Q: What does BLYP give for AlCuTa [Amm2] (2 GPa)?
A: The density of states within about 0.4 eV of the Fermi level is 0.567 states/eV per atom.

Task: estimate the LDA result for InHgPt [P3m1] (ordering with P3m1 symmetry, 67% of pairs unlike).
Answer: density of states within about 0.4 eV of the Fermi level 0.399 states/eV per atom

Q: What does AM05 give for WCoP [Pnma] (uniaxial strain ∥ [010]: +1%, transverse dimensions constant)?
A: The density of states within about 0.4 eV of the Fermi level is 0.606 states/eV per atom.

Q: What does PBEsol give for ordered W$_{0.5}$Mo$_{0.5}$N [P3m1] (ε$_{biax}$ = -0.75% in the (0001) plane)?
A: The density of states within about 0.4 eV of the Fermi level is 0.402 states/eV per atom.

Q: What does PBEsol give for VNb$_{2}$HfO$_{8}$ [Cmmm] (uniaxial strain ∥ [001]: +1.6%, transverse dimensions constant) (remark: doubtful: the average over energy may be far from the value at the Fermi level itself, and can even change the other way)?
A: The density of states within about 0.4 eV of the Fermi level is 0.406 states/eV per atom.

Task: estimate the PBE result for Bi$_{2}$Y [Cmce] (at the lattice parameters of LaBi$_{2}$).
Answer: density of states within about 0.4 eV of the Fermi level 0.455 states/eV per atom

Task: estimate the SCAN result for ZrTiGe2 [Pmma] (+2% biaxial strain in the (001) plane).
Answer: density of states within about 0.4 eV of the Fermi level 0.489 states/eV per atom

Q: What does PBE+D3(BJ) give for TaMo3S8 [Imm2] (-1% uniaxial strain along [001]) (remark: doubtful)?
A: The density of states within about 0.4 eV of the Fermi level is 0.232 states/eV per atom.

Task: estimate the LDA result for SnZnS$_{2}$ [P4mm].
Answer: density of states within about 0.4 eV of the Fermi level 0.192 states/eV per atom

Task: estimate the r2SCAN result for tungsten triselenide [C2/m].
Answer: density of states within about 0.4 eV of the Fermi level 0.527 states/eV per atom

Q: What does WC give for Hf3NbO8 [Amm2] (remark: doubtful)?
A: The density of states within about 0.4 eV of the Fermi level is 0.315 states/eV per atom.

Q: What does PBE+D3(BJ) give for ordered PtS$_{0.75}$Se$_{0.75}$Te$_{0.5}$ [Pm] (remark: doubtful)?
A: The density of states within about 0.4 eV of the Fermi level is 0.254 states/eV per atom.